Simulation summary

DFT (PBEsol) run on hexagonal La2O3 (P-3m1), Sr substituting for La, 1 in 12 finished: total magnetic moment per cell = 1 μB, largest local magnetic moment (spin contribution) = 0.071 μB
DFT (PBE) run on orthorhombic Ba₂SrTi₃O₉ (#38), neutral titanium vacancy (V(Ti)) (site 1 of 3), 30-atom cell finished: total magnetic moment per cell = 3.999 μB, largest local magnetic moment (spin contribution) = 0.376 μB
DFT (PBE) run on CuAlSnO4 (Imma), neutral Cu interstitial, 28-atom cell finished: total magnetic moment per cell = 0.975 μB, largest local magnetic moment (spin contribution) = 0.339 μB
DFT (PBEsol) run on tetragonal Ba₃In₂O₅F₂ (#139), cadmium replacing indium (Cd(In)), 1 in 4 (remark: doubtful) finished: total magnetic moment per cell = 0.249 μB, largest local magnetic moment (spin contribution) = 0.033 μB
DFT (PBE) run on zinc blende Si₀.₅Ge₀.₅, indium replacing silicon (In(Si)), 1 in 27 (remark: doubtful) finished: total magnetic moment per cell = 0.141 μB, largest local magnetic moment (spin contribution) = 0.006 μB
PBE+D3(BJ) run on trigonal SnPtS₄ (#164), iodine replacing sulfur (I(S)) (next to 3 Pt), 1 in 16 (remark: doubtful: the moment doesn't fit the electron count, so bands are partly filled on this k-mesh) finished: total magnetic moment per cell = 0.629 μB, largest local magnetic moment (spin contribution) = 0.080 μB
SCAN run on HfZr2S6 (P-3m1), Bi substituting for Hf, 1 in 4 (remark: doubtful) finished: total magnetic moment per cell = 0.106 μB, largest local magnetic moment (spin contribution) = 0.014 μB
DFT (LDA) run on rhombohedral YAlO₃ (#167), zinc replacing aluminum (Zn(Al)), 1 in 8 finished: total magnetic moment per cell = 0.987 μB, largest local magnetic moment (spin contribution) = 0.093 μB
DFT (PBE) run on rhombohedral GaP (#166), neutral gallium-on-phosphorus antisite (Ga(P)), under +0.75% of biaxial strain in the (0001) plane, 28-atom cell finished: total magnetic moment per cell = 0.000 μB, largest local magnetic moment (spin contribution) = 0.000 μB
DFT (PBEsol) run on monoclinic ordered Mg₀.₅Zn₀.₅O (#8), neutral magnesium vacancy (V(Mg)) (site 1 of 3), 24-atom cell finished: total magnetic moment per cell = 2 μB, largest local magnetic moment (spin contribution) = 0.343 μB
DFT (PBEsol) run on tetragonal ordered Ge₀.₂₅Si₀.₇₅O₂ (#81), aluminum replacing silicon (Al(Si)) (site 2 of 2), 1 in 6 finished: total magnetic moment per cell = 1 μB, largest local magnetic moment (spin contribution) = 0.147 μB
PBE+D3(BJ) run on trigonal ordered In₀.₂₅Ga₀.₇₅Te (#156), arsenic replacing tellurium (As(Te)) (site 1 of 4), 6.25% As (remark: doubtful: the moment doesn't fit the electron count, so bands are partly filled on this k-mesh) finished: total magnetic moment per cell = 0.512 μB, largest local magnetic moment (spin contribution) = 0.030 μB
optB88-vdW run on trigonal SnSi₂ (#156), neutral silicon vacancy (V(Si)) (next to 1 Si and 3 Sn), 24-atom cell (remark: doubtful) finished: total magnetic moment per cell = 0.229 μB, largest local magnetic moment (spin contribution) = 0.119 μB
DFT (LDA) run on alpha-RbAlF4 (P4/mbm), Zn substituting for Al, 1 in 4 finished: total magnetic moment per cell = 1 μB, largest local magnetic moment (spin contribution) = 0.223 μB
hybrid DFT (HSE06) run on tetragonal PbGeSi₁₄ (#111), indium replacing silicon (In(Si)) (site 5 of 5), 1 in 28 (remark: doubtful) finished: total magnetic moment per cell = 0.999 μB
vdW-DF-C09 run on trigonal TiSiC₂ (#156), aluminum replacing silicon (Al(Si)) (site 4 of 4), 1 in 12 (remark: doubtful) finished: total magnetic moment per cell = 0.003 μB, largest local magnetic moment (spin contribution) = 0.000 μB